{"compound": "Ta2MoIr", "space_group": "P4/mmm", "method": "PET-OMat-S (machine-learned potential)", "elastic constant C44 [GPa]": 82.31, "Poisson's ratio (Hill average)": 0.358, "longitudinal speed of sound in a polycrystal [km/s]": 4.581, "transverse speed of sound in a polycrystal [km/s]": 2.153, "elastic Debye temperature [K]": 282.6}
{"compound": "K2EuCdBiSb", "space_group": "I2_12_12_1", "method": "SevenNet-l3i5 (machine-learned potential)", "volume [Å³/atom]": 37.6}
{"compound": "LiYPtPb", "space_group": "F-43m", "system": "on the lattice of LiYPtSn", "method": "PBEsol", "remark": "without LO-TO splitting", "highest zone-center phonon frequency [cm-1]": 329}
{"compound": "MoPdGe", "space_group": "P-62m", "method": "r2SCAN+SOC", "volume [Å³/atom]": 15.1}
{"compound": "Li2PbGeS4", "space_group": "I-42m", "system": "+2.4% uniaxial strain along [001]", "method": "WC", "calculated smallest direct gap [eV]": 2.173}
{"compound": "Hf2PtS6", "space_group": "P-3m1", "method": "optB88-vdW", "remark": "without LO-TO splitting", "highest zone-center phonon frequency [cm-1]": 337}
{"compound": "NaLi2H3I2ClBr3", "space_group": "P1", "method": "PBEsol", "volume [Å³/atom]": 26.5}
{"compound": "Cd4Be2STe5", "space_group": "P3m1", "method": "DD-RSH-CAM", "calculated smallest direct gap [eV]": 1.622}